Simulation summary

With PBE, we obtain for the Ac-Au-Zn compound AcAuZn in P6$_3$/mmc, No. 194 a ρ of 10.51 g cm⁻³, an E$_{compound}$ − E$_{competing}$ phases of -20 meV/atom, an atomisation energy per atom of 3.27 eV per atom and a D(E$_F$) of 0.69 per eV per atom.